Simulation summary

## AgPb(CO3)2 [C2/c, No. 15]
r2SCAN shifted to the HSE06 gap results
refractive index extrapolated to infinite wavelength: 2.61
optical permittivity ε_opt: 6.82
refractive index at a wavelength of 589 nm: 1.49
birefringence in the long-wavelength limit: 1.151
birefringence Δn at 589 nm: 0.293
absorption threshold for vertical transitions at α = 1 μm⁻¹: 1.49 eV

## InNb4Te8 [Imm2, No. 44]
r2SCAN+rVV10 shifted to the HSE06 gap results
refractive index extrapolated to infinite wavelength: 4.03
optical permittivity ε_opt: 16.2
refractive index at a wavelength of 589 nm: 3.40
birefringence in the long-wavelength limit: 0.244
birefringence Δn at 589 nm: 0.073
absorption threshold for vertical transitions at α = 1 μm⁻¹: 0.66 eV

## Re2O5(SO4)2 [Pbcm, No. 57]
r2SCAN+rVV10 shifted to the HSE06 gap results
refractive index extrapolated to infinite wavelength: 2.03
optical permittivity ε_opt: 4.10
refractive index at a wavelength of 589 nm: 2.10
birefringence in the long-wavelength limit: 0.051
birefringence Δn at 589 nm: 0.078
Abbe value: 20

## KTc2O2F9 [P2/c, No. 13]
r2SCAN+rVV10 shifted to the HSE06 gap results
refractive index extrapolated to infinite wavelength: 1.76
optical permittivity ε_opt: 3.08
refractive index at a wavelength of 589 nm: 1.79
birefringence in the long-wavelength limit: 0.131
birefringence Δn at 589 nm: 0.140
Abbe value: 28

## HfNb6Cl18 [R-3, No. 148]
r2SCAN+rVV10 shifted to the HSE06 gap results
refractive index extrapolated to infinite wavelength: 2.55
optical permittivity ε_opt: 6.50
refractive index at a wavelength of 589 nm: 2.04
birefringence in the long-wavelength limit: 0.004
birefringence Δn at 589 nm: 0.029
absorption threshold for vertical transitions at α = 1 μm⁻¹: 1.55 eV

## VOF2 [P1, No. 1]
r2SCAN+U shifted to the HSE06 gap results
refractive index extrapolated to infinite wavelength: 1.98
optical permittivity ε_opt: 3.90
refractive index at a wavelength of 589 nm: 2.14
birefringence in the long-wavelength limit: 0.430
birefringence Δn at 589 nm: 0.603
absorption threshold for vertical transitions at α = 1 μm⁻¹: 2.67 eV

## LiInMo3O8 [P3m1, No. 156]
r2SCAN+U shifted to the HSE06 gap results
refractive index extrapolated to infinite wavelength: 2.62
optical permittivity ε_opt: 6.86
refractive index at a wavelength of 589 nm: 2.83
birefringence in the long-wavelength limit: 0.546
birefringence Δn at 589 nm: 0.726
absorption threshold for vertical transitions at α = 1 μm⁻¹: 2.68 eV

## BaHg2TcF8 [P-1, No. 2]
r2SCAN shifted to the HSE06 gap results
refractive index extrapolated to infinite wavelength: 1.65
optical permittivity ε_opt: 2.74
refractive index at a wavelength of 589 nm: 1.68
birefringence in the long-wavelength limit: 0.192
birefringence Δn at 589 nm: 0.215
Abbe value: 36

## NaMnCrCl6 [P-31c]
r2SCAN+U shifted to the HSE06 gap results
refractive index extrapolated to infinite wavelength: 1.81
optical permittivity ε_opt: 3.29
refractive index at a wavelength of 589 nm: 1.86
birefringence in the long-wavelength limit: 0.032
birefringence Δn at 589 nm: 0.037
Abbe value: 23

## C13H9BrF3N [P21/m, No. 11]
r2SCAN+rVV10 shifted to the HSE06 gap results
refractive index extrapolated to infinite wavelength: 1.83
optical permittivity ε_opt: 3.34
refractive index at a wavelength of 589 nm: 1.90
birefringence in the long-wavelength limit: 0.444
birefringence Δn at 589 nm: 0.533
Abbe value: 16

## Na3MnSiO4(CO3) [P21/m, No. 11]
r2SCAN+U shifted to the HSE06 gap results
refractive index extrapolated to infinite wavelength: 1.67
optical permittivity ε_opt: 2.78
refractive index at a wavelength of 589 nm: 1.70
birefringence in the long-wavelength limit: 0.105
birefringence Δn at 589 nm: 0.123
Abbe value: 27

## NaIn2UBr6 [R3, No. 146]
r2SCAN+U shifted to the HSE06 gap results
refractive index extrapolated to infinite wavelength: 1.95
optical permittivity ε_opt: 3.80
refractive index at a wavelength of 589 nm: 2.04
birefringence in the long-wavelength limit: 0.018
birefringence Δn at 589 nm: 0.022
Abbe value: 13

## AgIn5S8 [C2, No. 5]
r2SCAN+rVV10 shifted to the HSE06 gap results
refractive index extrapolated to infinite wavelength: 2.41
optical permittivity ε_opt: 5.83
refractive index at a wavelength of 589 nm: 2.58
birefringence in the long-wavelength limit: 0.017
birefringence Δn at 589 nm: 0.049
absorption threshold for vertical transitions at α = 1 μm⁻¹: 1.77 eV

## HgMn4Cl8 [C2/m]
r2SCAN+U shifted to the HSE06 gap results
refractive index extrapolated to infinite wavelength: 1.90
optical permittivity ε_opt: 3.60
refractive index at a wavelength of 589 nm: 1.95
birefringence in the long-wavelength limit: 0.057
birefringence Δn at 589 nm: 0.074
Abbe value: 23

## Ta3O7F [Cmmm, No. 65]
r2SCAN shifted to the HSE06 gap results
refractive index extrapolated to infinite wavelength: 2.15
optical permittivity ε_opt: 4.62
refractive index at a wavelength of 589 nm: 2.21
birefringence in the long-wavelength limit: 0.337
birefringence Δn at 589 nm: 0.393
Abbe value: 25

## Tl2Ag2PaSe4 [C2/m, No. 12]
r2SCAN+rVV10 shifted to the HSE06 gap results
refractive index extrapolated to infinite wavelength: 2.79
optical permittivity ε_opt: 7.77
refractive index at a wavelength of 589 nm: 3.02
birefringence in the long-wavelength limit: 0.090
birefringence Δn at 589 nm: 0.132
absorption threshold for vertical transitions at α = 1 μm⁻¹: 2.20 eV